Computed values

compound & space group & system & functional & remark & isotropic hyperfine constant a of ⁵⁵Mn [MHz] & uniaxial hyperfine parameter b of manganese-55 (defined by A∥ = a + 2b) [MHz] \\
\hline
wurtzite GaN & P63mc & Mn on Ga's site next to interstitial Li, charge 0, spin 5/2, about Cs symmetry, nucleus: Mn with 4 N at 1.99 to 2.15 Å and 1 Li at 2.31 Å, part of the defect and with the most spin & r2SCAN on HSE06 geometries & transition-metal guests' couplings missed their lab check; the orbital term is left out, and may be large & -53.9 & -0.50 \\